Simulation summary

| Crystal | Symmetry | System | Theory | Remark | Fermi-contact hyperfine coupling a for silicon-29 [MHz] | ²⁹Si dipolar hyperfine coupling T (A∥ = a_iso + 2T) [MHz] |
|---|---|---|---|---|---|---|
| 4H-SiC | P63mc | Ca on Si's site, 4H polytype, charge 0, spin 1, on the quasi-cubic site of Si, about Cs symmetry, nucleus: Si with 4 C at 1.85 to 1.88 Å, 1.85 Å from the atom with the most spin, mean of 2 alike | DD-PBE0 on HSE06 geometries | the isotropic part lacks core polarization | 11.9 | -0.11 |
| beta-silicon nitride | - | Re replacing Si, charge +1, spin 1, about Cs symmetry, nucleus: Si with 4 N at 1.71 to 1.75 Å, 3.15 Å from the atom with the most spin | HSE06 | the isotropic part lacks core polarization | -9.77 | -1.26 |